Calculations on β-Si3N4 (P63/m) (+2.25% shear strain between [11-20] and [1-100]) with PBE yield a CBM effective mass of 0.51 m_e. When Si3N4 (amorphous) is measured, the electron mass is 0.5 m_e (film, approximate value).
With LDA, we obtain for Hf2IrAgSn2 (R3m) (ε = +1.6% along [1-100], all other strain components zero) (remark: doubtful) a CBM effective mass of 0.43 m_e.
With PBE, we obtain for X1-Lu2SiO5 (under biaxial strain of -2.25% in the (001) plane) a CBM effective mass of 0.53 m_e.
With PBE, we obtain for YInGeSiO7 (P1) (+2% biaxial strain in the (001) plane, other dimensions held) a CBM effective mass of 0.40 m_e.
With PBE, we obtain for HfSiO4 (P21/m) (same cell size and shape as HfTiO4) a CBM effective mass of 0.68 m_e.
With PBE, we obtain for 2H-SiC (P63mc) a CBM effective mass of 0.36 m_e. In experiments on SiC (α, P63mc), the electron mass is 0.6 m_e (averaged effective mass).
With PBE+D3(BJ), we obtain for SnZnO2 (P4mm) (remark: doubtful) a CBM effective mass of 0.32 m_e.
Calculations on BiPb2TaO6 (Pmm2) with PBE yield a CBM effective mass of 0.58 m_e.
With mBJ, we obtain for CdSnMg2O4 (Imm2) a CBM effective mass of 0.75 m_e.
With RPBE, we obtain for SnGe2O6 (C222) a CBM effective mass of 0.38 m_e.
Calculations on ordered Ga0.5Al0.5BN2 (Pm) with PBE (remark: doubtful) yield a CBM effective mass of 0.50 m_e.
With PBE, we obtain for ordered GaP0.25As0.75 (I-42m) a CBM effective mass of 0.03 m_e. Measurements on GaP0.25As0.75 (alloy, F-43m) find an electron mass of 0.15 m_e (5.7e+18 carriers per cm³, 300 K, n-type, reflectivity and Faraday rotation).
With PBE, we obtain for GeSi2O6 (C222) (on the lattice of SnSi2O6) a CBM effective mass of 0.51 m_e.
Calculations on monoclinic ZrO2 (P21/c) (-1.6% biaxial strain in the (100) plane) with PBE yield a CBM effective mass of 1.97 m_e.
Calculations on TiSiC2 (P63mc) with PBE yield a CBM effective mass of 0.38 m_e.
With vdW-DF, we obtain for Mg2CdSnS4 (Pmm2) a CBM effective mass of 0.31 m_e.
With PBE, we obtain for Ga2AlP3 (P63mc) a CBM effective mass of 0.34 m_e.
Calculations on SiO2 (P6222) (+2% biaxial strain in the (0001) plane, other dimensions held) with PBE yield a CBM effective mass of 0.51 m_e. In experiments on SiO2 (amorphous), the electron mass is 0.5 m_e (film, tunnelling effective mass, thermally grown thin oxide, Fowler-Nordheim tunnelling).
Calculations on K2Si2O5 (I41/a) with PBE+D3(BJ) yield a CBM effective mass of 0.52 m_e.
Calculations on InGaAlN3 (Cm) with PBE yield a CBM effective mass of 0.16 m_e.
Calculations on KBiHf2O6 (Pmm2) with r²SCAN (remark: doubtful) yield a CBM effective mass of 1.22 m_e.
Calculations on ordered GaP0.375As0.375Sb0.25 (Pm) with GLLB-SC yield a CBM effective mass of 0.06 m_e.
With PBE, we obtain for ordered Sc0.5In0.5N (P-3m1) a CBM effective mass of 0.37 m_e.
With LDA, we obtain for ordered MoS0.5Se1.5 (P3m1) a CBM effective mass of 0.64 m_e.